Simulation summary

In experiments on ZnS (P63mc), the band gap is 3.91 eV (2H, 2 K, gap at Gamma). wurtzite ZnS in P63mc was studied in HSE06@PBE, where its calculated smallest valence-to-conduction band gap at the same k-point equals 3.379 eV.

ScSbO4 in I41/amd was studied in MACE-MPA-0 (machine-learned potential), where its c44 equals 44.50 GPa, its νH equals 0.349, its longitudinal acoustic velocity (polycrystalline average) equals 6.766 km s⁻¹, its speed of sound (shear waves, polycrystal) equals 3.261 km s⁻¹ and its Debye characteristic temperature from elastic data equals 459.4 K.

FeNiB2 in I-4m2 (-3.6% biaxial strain in the (001) plane) was studied in PBEsol, where its net spin moment equals 0.3 μB/atom.

Y4CdAs4S in R3m was studied in PET-OMat-S (machine-learned potential) (remark: without LO-TO splitting), where its top zone-centre optical mode equals 307 cm⁻¹.

Within LDA, Hg4Sn2S5Te in P3m1 (pressure: 0.5 GPa) is found to have a calculated band gap Eg of 0.0 eV.

Within vdW-DF-C09, Ru4Rh2CoIrAl8 in Cmmm is found to have a formation energy of -0.8 eV/atom.

ScHf2TaO8 in I-4 was studied in HSE06, where its calculated smallest valence-to-conduction band gap at the same k-point equals 5.505 eV.

Na6PBi in R-3m was studied in HSE06, where its calculated smallest valence-to-conduction band gap at the same k-point equals 0.507 eV.

Within PBEsol, a two-dimensional crystal of germanium(II) selenide (GeSe) (under an in-plane biaxial strain of -2%) is found to have a ⟨dNN⟩ of 2.508 Å, a geometric thickness (center to center of the outermost atoms) of 2.688 Å, a shortest Ge–X distance (X in the first shell) of 2.508 Å and a longest Ge–X distance (X = first-shell neighbor) of 2.660 Å.

Within PW91, TiVCN in R3m is found to have an average DOS within approximately ±0.2 eV of the Fermi level of 0.433 states/eV per atom and a Fermi-surface average of vF of 4.190 10⁵ m/s.

Within PBE, CdZnTe2 in R3m is found to have a calculated smallest valence-to-conduction band gap at the same k-point of 0.612 eV.

VNbAs2Cl2 in P2/m (+3% equibiaxial strain in (010)) was studied in PET-OMat-S (machine-learned potential), where its mean atomic volume equals 22 Å3/atom.

Within PBEsol, Fe2CoNi in Pmmm is found to have a mean atomic volume of 11 Å3/atom.

Within MACE-MPA-0+D3(BJ) (machine-learned potential), Ga2TeSe in P3m1 (remark: without LO-TO splitting) is found to have a top zone-centre optical mode of 272 cm⁻¹.

Na2TaNbO6 in R3 was studied in r2SCAN (remark: doubtful), where its direction-averaged hole mass mh (harmonic mean) equals 4.698 m₀.

Li2SbNbO6 in R-3 (+2% [11-20] uniaxial strain, lateral dimensions fixed) was studied in PET-OMat-S (machine-learned potential), where its elastic strain energy equals 3.407 meV atom⁻¹ and its stress along the uniaxial loading direction (positive for tension) equals 4.929 GPa.

Within LDA, TaVGe2 in R-3m (remark: not the ground state) is found to have an average DOS within approximately ±0.2 eV of the Fermi level of 0.950 states/eV per atom, a Fermi-surface average of vF of 2.864 10⁵ m/s and a maximum atom-resolved spin moment of 0.000 μB.

Mg2PTe2 in P63/mmc was studied in optB88-vdW (remark: doubtful: it includes the strain energy of another functional's geometry), where its formation energy equals -0.3 eV/atom.

WMoIrO9 in P4mm was studied in PBEsol, where its formation energy equals -1.6 eV/atom.

Ga2AlAs2Sb in P3m1 was studied in MACE-MPA-0 (machine-learned potential) (remark: without LO-TO splitting), where its top zone-centre optical mode equals 325 cm⁻¹.

Within r2SCAN, CuFe2Sb2O8 in P-1 is found to have a maximum atom-resolved spin moment of 3.670 μB.

A sheet of MoSe2 (-0.5% biaxial strain in its plane) was studied in PBEsol, where its calculated band gap Eg equals 1.6 eV.

In4NPAs2 in P1 (Cm atomic arrangement with 54% mixed pairs) was studied in PBE (remark: doubtful: it relaxed to a cell whose proportions differ from the given one's by over 8%), where its mean atomic volume equals 25 Å3/atom.

Within PBE, FePtPdNi in Pmmm is found to have a formation energy of -0.1 eV/atom.